compound & space group & system & method & surface energy σ [J m-2] \\
\hline
(211)-oriented CuCr$_{5}$S$_{8}$ surface & I$\bar{4}$m2 & - & r2SCAN meta-GGA & 0.74 \\
TiCr3Al2 & P-3m1 & (20-21) surface & r2SCAN meta-GGA & 2.01 \\
(110)-oriented Sr$_{4}$Ca$_{4}$Ti$_{3}$Ge$_{5}$O$_{24}$ surface & P1 & - & r2SCAN meta-GGA & 1.26 \\
HgAsO3 & P-31m & (10-10) surface & r²SCAN+rVV10 & 0.78 \\
(201)-oriented Zn$_{5}$Cr$_{2}$N$_{7}$ surface & Cc & - & r2SCAN meta-GGA & 1.20 \\
(001)-oriented HgReCl$_{6}$ surface & C2 & - & r²SCAN+rVV10 & 0.10 \\
(001)-oriented HfZn$_{3}$ surface & Cmcm & - & r2SCAN meta-GGA & 1.60 \\
(010)-oriented HBO$_{2}$ surface & Pca2$_{1}$ & - & r²SCAN+rVV10 & 0.61 \\
(001)-oriented WFe$_{2}$CoP$_{2}$ surface & Pmn2$_{1}$ & - & r2SCAN meta-GGA & 2.17 \\
(0001)-oriented Al$_{3}$CrO$_{6}$ surface & P$\bar{3}$1c & - & r²SCAN+U & 1.10 \\
(213)-oriented Mn$_{2}$NiCu surface & I4/mmm & - & r2SCAN meta-GGA & 2.02 \\
Heusler Co2FeGe & Fm-3m & (110) surface & r2SCAN meta-GGA & 1.99 \\
(0001)-oriented Ba(IO$_{3}$)$_{2}$ surface & P$\bar{3}$ & - & r2SCAN meta-GGA & 0.27 \\
(110)-oriented chalcopyrite-type ZnGeP$_{2}$ surface & - & - & r2SCAN meta-GGA & 0.89 \\
La6Ni23 & Fm-3m & (311) surface & r2SCAN meta-GGA & 1.55 \\
(01$\bar{1}$2)-oriented LiYZn$_{2}$S$_{4}$ surface & P$\bar{3}$m1 & - & r²SCAN+rVV10 & 0.57 \\
(01$\bar{1}$8)-oriented Mn$_{4}$CuZnGa$_{2}$ surface & R$\bar{3}$m & - & r2SCAN meta-GGA & 1.29 \\
(131)-oriented LaCo$_{4}$Ru surface & Cmmm & - & DFT (PBEsol) & 2.03 \\
(102)-oriented LaCdBiO surface & P4/nmm & - & r2SCAN meta-GGA & 0.46 \\
TaMn2Fe6 & R-3 & (0001) surface & r2SCAN meta-GGA & 2.35 \\
(11$\bar{2}$0)-oriented Ti$_{2}$CuZn$_{3}$ surface & P6$_{3}$/mmc & - & r2SCAN meta-GGA & 1.83 \\
MoMn & Fd-3m & (110) surface & DFT (PBEsol) & 2.96 \\
rock-salt LiBr & Fm-3m & (110) surface & r2SCAN meta-GGA & 0.24 \\
MnFePd2 & P4/mmm & (101) surface & r2SCAN meta-GGA & 1.77 \\